Calculated properties

| Crystal | Case | Method | Remark | Gallium-69 contact hyperfine constant [MHz] | Ga-69 dipolar hyperfine constant A_dip (A∥ = A_iso + 2A_dip) [MHz] |
|---|---|---|---|---|---|
| α-gallium mononitride | Fe dopant on a Ga site complexed with a native N interstitial, charge -1, spin 3/2, about Cs symmetry, nucleus: Ga with 5 N at 1.92 to 2.03 Å, 3.17 Å from the atom with the most spin | DD-PBE0 on HSE06 geometries | the isotropic part lacks core polarization | 11.8 | 0.93 |